DFT results

With LDA, we obtain for substitutional lead on the aluminum site in VAlC$_2$ (R3m, No. 160) (site fraction 1/7) a calculated largest energy gap near the Fermi level of 0.825 eV and a calculated HOMO-LUMO gap of 0.000 eV.
With HSE06, we obtain for BiTlTe$_2$ (R$\bar{3}$m, No. 166) a calculated largest energy gap near the Fermi level of 0.919 eV and a calculated HOMO-LUMO gap of 0.919 eV.